formula & system & functional & remark & e²Qq/h (⁵⁹Co) [MHz] & quadrupole asymmetry parameter \\
\hline
c-elemental silicon & Co_i–Al_Si center, charge 0, spin 1, about C3v symmetry, nucleus: Co with 1 Al at 2.42 Å and 9 Si at 2.47 to 2.77 Å, part of the defect and with the most spin & HSE06 & not checked against measurements & 8.89 & 0.00 \\